DFT results

| compound | space group | system | method | result |
|---|---|---|---|---|
| double perovskite Br6Cs2NaY | - | hole-type charge carriers | r2SCAN + SOC | thermoelectric power (TEP) at 600 K with doping of 1e+18 per cubic centimetre 748 μV/K; thermoelectric power (TEP) at 600 K with doping of 1e+19 per cubic centimetre 550 μV/K; thermoelectric power (TEP) at 600 K with doping of 1e+20 per cubic centimetre 352 μV/K; thermoelectric power (TEP) at 600 K with doping of 1e+21 per cubic centimetre 162 μV/K |
| OsSbS | P21/c | at 300 K | r2SCAN | phonon thermal conductivity 28 W/(m·K); isotopically pure lattice thermal conductivity 29 W/(m·K); lattice thermal conductivity at a grain size of 100 nm 13 W/(m·K); lattice heat diffusivity 14 mm²/s; constant-volume heat capacity 1.99 MJ/(m³ K); heat-capacity-weighted anharmonic phonon linewidth as a percentage of frequency 0.30 |